Formula & System & Theory & Remark & NQCC C_Q for ¹⁷O [MHz] \\
\hline
amorphous InGaZnO4 of low density (4.75 g/cm³) & O atom (bonded to 2 In and 1 Zn; 3.38 Å from the defect) at an O vacancy holding two H (charge +2; as one H on metal and a hydroxyl; the missing O was bonded to 2 In and 1 Ga; nearest metals Ga at 1.7 Å, In at 2.0 Å, In at 2.4 Å, Ga at 3.3 Å and Zn at 3.8 Å) & HSE06 on r2SCAN geometries & such values missed their lab check; a learned potential made the glass & 3.98 \\